Calculated properties

orthorhombic Al1 Ni3 Y3 (space group Cmcm, orthorhombic) by r²SCAN => closest Ni–Al contact distance 2.47 Å, Ni–Ni nearest-neighbor distance 2.47 Å, closest Y–Ni contact distance 2.84 Å
monoclinic Ga3 Mg2 Rh4 (space group C2/m, monoclinic) by r²SCAN => ρ × λ (worst axis) 45.5 ×10⁻¹⁶ Ω m²
rhombohedral Bi2 Po3 (space group R$\bar{3}$m, rhombohedral) by HSE06 => calculated E$_{g}$ 0.00 eV
orthorhombic Ir2 Ti1 V1 (space group Cmcm, orthorhombic) by r²SCAN with spin–orbit coupling => magneto-crystalline anisotropy energy density K$_{MCA}$ 0.44 MJ/m³, magnetocrystalline anisotropy energy 0.16 meV per magnetic atom
orthorhombic Au4 Bi1 In1 (space group Cmcm, orthorhombic) by r²SCAN => bare conduction-electron plasma energy E$_{p}$ 5.02 eV, unscreened plasma energy (minimum over polarisation directions) 3.87 eV, lowest plasmon energy ħω_pl 10.40 eV, localised surface plasmon Q factor (−ε$_{1}$/ε$_{2}$) for 633 nm light 0.75, solar absorptance α$_{s}$ (opaque) 26 %, visible light transmittance of a 10 nm film 21 %
orthorhombic Ba3 Cl1 H5 (space group Cmcm, orthorhombic) by r²SCAN => energy above hull (E$_{hull}$) 30 meV atom⁻¹, energy of cohesion 3.14 eV atom⁻¹, mass density 3.98 g/cm3
InAlF4 (space group I4/mcm) by r²SCAN => ab-plane hole mass 3.6 m₀, hole effective mass along the c axis 26 m₀
triclinic Cu1 O24 P6 Ti3 V2 (space group P1, triclinic) by r²SCAN+U => number of electrons in occupied 3d states per Cu atom 9.2, normalized first moment of the occupied Cu 3d projected density of states about the VBM -2.70 eV, number of electrons in occupied 3d states per Ti atom 1.9, normalized first moment of the occupied Ti 3d projected density of states about the VBM -6.22 eV, number of electrons in occupied 3d states per V atom 3.4, normalized first moment of the occupied V 3d projected density of states about the VBM -0.92 eV
monoclinic Cl6 Co1 Cs1 Rh1 (space group C2, monoclinic) by r²SCAN+U+rVV10 shifted to the HSE06 gap => n$_{c}$(589 nm) 1.85, n$_{a}$(589 nm) 1.90, refractive index n$_{b}$ at 589 nm 1.90
monoclinic Ba2 Ga3 Sr2 (space group C2/m, monoclinic) by r²SCAN => number of electrons in occupied 5p states per Ba atom 6.0, E$_{F}$-referenced center of mass of the occupied Ba 5p partial DOS -14.04 eV, number of electrons in occupied 4s states per Ga atom 1.6, E$_{F}$-referenced center of mass of the occupied Ga 4s partial DOS -5.61 eV, number of electrons in occupied 4p states per Ga atom 2.8, E$_{F}$-referenced center of mass of the occupied Ga 4p partial DOS -1.07 eV
cubic Al1 Cr4 Mn1 S8 (space group F$\bar{4}$3m, cubic) by HSE06 => calculated E$_{g}$ 0.00 eV
Sc4Ni3 (space group C2/m) by r²SCAN => imaginary part of the interband dielectric function at 0.5 eV 56, imaginary part of the interband dielectric function at 0.75 eV 45, imaginary part of the interband dielectric function at 1 eV 31, imaginary part of the interband dielectric function at 1.25 eV 24, imaginary part of the interband dielectric function at 1.5 eV 19, imaginary part of the interband dielectric function at 2 eV 16
Zr2Te3 (space group C2/m) by r²SCAN+rVV10 => L* value 62, CIE 1976 a* coordinate 5, CIELAB b* 3, metric chroma C*$_{ab}$ 6
orthorhombic In4 Pd2 Y5 (space group Pbam, orthorhombic) by r²SCAN => number of electrons in occupied 4d states per Y atom 2.0, E$_{F}$-referenced center of mass of the occupied Y 4d partial DOS -2.13 eV, number of electrons in occupied 4d states per Pd atom 9.2, E$_{F}$-referenced center of mass of the occupied Pd 4d partial DOS -3.62 eV, number of electrons in occupied 5s states per In atom 1.2, E$_{F}$-referenced center of mass of the occupied In 5s partial DOS -5.79 eV
orthorhombic Nb2 Pd1 Sn1 (space group Immm, orthorhombic) by r²SCAN => ρ × λ (worst axis) 25.0 ×10⁻¹⁶ Ω m²
monoclinic Mg1 Se2 Zn1 (space group Cm, monoclinic) by r²SCAN+rVV10 => valence-band separation E$_{v1}$ − E$_{v2}$ 0.00 eV
hexagonal C1 Ge3 Ho5 (space group P6$_{3}$/mcm, hexagonal) by r²SCAN => ε′(633 nm) 6.8, absorptive part ε$_{2}$ of the complex permittivity for 633 nm light 13
triclinic Cl5 Mo1 (space group P$\bar{1}$, triclinic) by r²SCAN+U+rVV10 => closest Mo–Cl contact distance 2.27 Å
tetragonal Au2 Ca3 Zn1 (space group P4/mmm, tetragonal) by r²SCAN => ε′(633 nm) -6.6, absorptive part ε$_{2}$ of the complex permittivity for 633 nm light 3.6
orthorhombic Co1 Fe2 Ni5 (space group Pbam, orthorhombic) by r²SCAN => net magnetization 1.51 T, spin polarization ratio at the Fermi level -33 %
tetragonal Mg1 Pt9 V2 (space group P4/mmm, tetragonal) by r²SCAN with spin–orbit coupling => magneto-crystalline anisotropy energy density K$_{MCA}$ 2.32 MJ/m³, magnetocrystalline anisotropy energy 1.3 meV per magnetic atom
tetragonal As3 La2 Pt1 Rh4 (space group P$\bar{4}$m2, tetragonal) by r²SCAN => density of states at the Fermi level 0.43 per eV per atom
monoclinic NH$_{4}$Co(HCO$_{2}$)Cl$_{2}$ (space group C2/c, monoclinic) by r²SCAN+U+rVV10 shifted to the HSE06 gap => long-wavelength refractive index 1.68, high-frequency dielectric constant 2.82, n(589 nm) 1.70, birefringence Δn at long wavelengths 0.134, birefringence value (Δn) at λ = 589 nm 0.142, Abbe number V$_{d}$ 44
monoclinic Cr1 Ga1 V4 (space group C2/m, monoclinic) by r²SCAN => mean atomic volume 13.5 Å3/atom